formula, symmetry, system, theory, remark, result, experiment
Li4TaAs3, Ibca, -, r2SCAN, -, electronic dielectric constant 8.07; lowest optical phonon frequency at Γ 59 1/cm; highest Γ-point phonon frequency including LO–TO splitting 411 1/cm, -
cubic boron oxide, I-43d, -, "r²SCAN, of the electrons alone, at long wavelengths", -, index of refraction (n) 1.712; optical birefringence 0.000, "B2O3 (amorphous): refractive index 1.45 (glass); B2O3 (hexagonal, P3121): size of the birefringence 0.033"
PtS-type platinum(II) oxide, -, -, r2SCAN, -, E_f -0.4 eV atom⁻¹, formation enthalpy -0.369 eV/atom (298 K)
orthorhombic Sn2AuCs2, Cmcm, -, r2SCAN, -, average volume per atom 46 Å³/atom, -
tetragonal CuPb4NaTe5, I-4, -, HSE06, -, calculated minimum direct band gap 1.46 eV, -
monoclinic B2P2O7F2, C2, -, r2SCAN, -, magnetization M 0.0 μB/atom, -
hexagonal AlV2Ti2C2N, P63/mmc, -, r2SCAN, -, E_f -1.1 eV atom⁻¹, -
monoclinic AuNaS2, C2/m, -, HSE06, -, calculated minimum direct band gap 2.01 eV, -
LiYSe2, P3m1, -, "an independent-particle absorption spectrum (r²SCAN+rVV10, shifted to HSE06's gap)", -, high-frequency dielectric constant ε_∞ in the independent-particle approximation 5.77; independent-particle birefringence Δn in the long-wavelength limit 0.100; n(0) (IPA) 2.40; polarization anisotropy of the absorption onset 0.25 eV; calculated blueshift of the optical absorption onset from the electronic band gap 2.11 eV, -
orthorhombic Hg2PdSr, Cmcm, -, r2SCAN, -, photon-energy span of the hyperbolic band 0.00 eV; chroma in the L*a*b* color space 8; lightness index L* 83; a* value 0.00; b* value 8; lowest principal plasma energy 3.84 eV, -
hexagonal CsNb3O12SeTe, P63, -, r2SCAN, -, average volume per atom 16 Å³/atom, -
Ba2In3Ga, Cm, -, r2SCAN, -, magnetization M 0.0 μB/atom, -
La2Cu2Br, P-6m2, -, r2SCAN, -, average volume per atom 26 Å³/atom, -
tetragonal Au2Y, I4/mmm, -, r2SCAN, -, average volume per atom 21 Å³/atom, -
Dy5ZrS8, Immm, "wavelength: 555, thickness: 200", PBEsol, -, ΔR between polarizations at 555 nm 4 points, -
cubic RhSbTe, P213, "gap: own, wavelength: 589, thickness: 500", "r²SCAN with independent particles and r²SCAN's gap, where absorption reaches 1 per μm", "by direct transitions alone, 0.26 eV above the indirect gap", photon energy at α = 1 × 10⁴ cm⁻¹ 0.79 eV, -
Cs2SeBr2Cl4, I4/mmm, -, DD-r²SCANH with spin-orbit coupling, -, E_g^dir − E_g (DD-r2SCANH) 0.40 eV, -
monoclinic InLaBaTe3, C2/m, -, "a calculation of effective masses (r²SCAN on HSE06's structure, without spin-orbit coupling)", -, m*_e along the lightest axis 0.34 mₑ; maximum directional electron effective mass 2.64 mₑ; electron DOS mass 0.84 mₑ; interband spacing to the next-higher band at the electron band edge 0.72 eV; smallest splitting between the lowest and next conduction bands near the conduction band minimum 0.46 eV; average effective mass of holes 0.45 mₑ, -
HgNb2O6, C2/m, -, r²SCAN+D4, -, magnetization M 0.0 μB/atom, -
tetragonal SnCa3F4, P4/mmm, -, r²SCAN+rVV10, -, D_calc 3.76 g/cm3; energy above the convex hull of competing phases 29 meV per atom; crystal binding energy relative to isolated atoms 5.09 eV atom⁻¹; electronic DOS g(E_F) 0.15 per eV per atom, -
tetragonal lithium magnesium orthosilicate, I-4, -, "a calculation of effective masses (r²SCAN on HSE06's structure, without spin-orbit coupling)", -, average effective mass of holes 5.29 mₑ; electron DOS mass 0.50 mₑ; m*_e along the lightest axis 0.48 mₑ; maximum directional electron effective mass 0.52 mₑ; interband spacing to the next-higher band at the electron band edge 1.62 eV; density of states effective mass of holes m_dh 16.15 mₑ, -
rhombohedral Ti2HfSe3S3, R3, -, "an independent-particle absorption spectrum (r²SCAN+D4, shifted to HSE06's gap)", "by direct transitions alone, 0.51 eV above the indirect gap", photon energy at α = 1 × 10⁴ cm⁻¹ 1.13 eV, -
pyrochlore Lu2Ge2O7, Fd-3m, -, HSE06, -, calculated bandgap 5.3 eV, -
monoclinic NbS2Br2, C2/m, -, r²SCAN+rVV10, -, calculated band gap E_g of an isolated single layer 1.87 eV, -
LuCd2, P6/mmm, -, PBEsol, -, intrinsic resistivity at 300 K 16 μΩ cm, -
tetragonal mercurous chloride, I4/mmm, -, r²SCAN+rVV10, -, magnetization M 0.0 μB/atom, -
NaGaSe2, Fdd2, -, r²SCAN+rVV10, -, E_f -1.0 eV atom⁻¹, -
cubic CaLiF3, Pm-3m, -, r2SCAN, -, electronic dielectric constant 2.33; min. optical phonon freq. -42 1/cm; highest Γ-point phonon frequency including LO–TO splitting 669 1/cm, -
rhombohedral lead sesquioxide, R3c, -, r2SCAN, -, magnetization M 0.0 μB/atom, -
tetragonal yttrium oxytelluride, I4/mmm, -, G0W0 from r²SCAN (with r²SCAN's spin-orbit coupling added), -, minimum vertical band gap from one-shot GW with spin-orbit coupling 3.39 eV; calculated difference between the direct and fundamental band gaps (G0W0+SOC) 1.16 eV, -
orthorhombic cadmium silicon phosphide, Pca21, -, an optimally tuned hybrid (PBE-based), -, tuned short-range Hartree–Fock exchange fraction 24.0 %; quadratic spread of the Wannier function used to tune the functional 2.99 Å², -
trigonal Ag8O3, P-3m1, -, r2SCAN, -, magnetization M 0.0 μB/atom, -